Computed values

We ran DFT-PBEsol on the Pd-Ni-Sn compound PdNiSn4 in P4/mmm, no. 123 and found that its mean atomic volume is 21 Å³ per atom.

We ran DFT-HSE06 on Al4P2BiAs in I-4 and found that its mean atomic volume is 23 Å³ per atom.

When Mg3Zn2STe4 in Cm, no. 8 is calculated with DFT-HSE06, the mean atomic volume is 30 Å³ per atom.

When Ta4IrPdNi2Si8 in Cm is calculated with DFT-PBEsol, the mean atomic volume is 14 Å³ per atom.

When Zn4Ge4Te3Se in P3m1 is calculated with DFT-PBEsol, the mean atomic volume is 21 Å³ per atom.

When sodium lithium ruthenium oxide (Na4LiRuO4) in C2, no. 5 is calculated with SevenNet-0 (machine-learned potential), the mean atomic volume is 14 Å³ per atom.

When NbTi2SiC4 in Pm, no. 6 is calculated with DFT-HSE06 (remark: doubtful: a reported test of magnetic order or of stability may not show what is said of it), the mean atomic volume is 12 Å³ per atom.

We ran SevenNet-0 (machine-learned potential) on Y2TiIrSi2 in P-4m2 and found that its mean atomic volume is 19 Å³ per atom.

When ZrCuAl in P-6m2 is calculated with r²SCAN+SOC, the mean atomic volume is 17 Å³ per atom.

We ran PET-OMAD-S (machine-learned potential) on Ti3VCN3 in R3m, no. 160 and found that its mean atomic volume is 9 Å³ per atom.

When Sr6S5Se in C2/m is calculated with MACE-MPA-0 (machine-learned potential), the mean atomic volume is 28 Å³ per atom.

We ran PET-OMat-S (machine-learned potential) on Pt5PdNi6 in Immm and found that its mean atomic volume is 13 Å³ per atom.

When BaCa3Rh8In4 in R-3m is calculated with DFT-PBEsol, the mean atomic volume is 23 Å³ per atom.

When hafnium tungsten silicide (Hf2WSi2) in P4/mbm, no. 127 is calculated with PET-OMat-S (machine-learned potential), the mean atomic volume is 17 Å³ per atom.

We ran PET-OMat-S (machine-learned potential) on FeMo3B4 in Pm and found that its mean atomic volume is 10 Å³ per atom.

When Sn2STe in Pmc21 is calculated with PET-OMAD-S (machine-learned potential), the mean atomic volume is 28 Å³ per atom.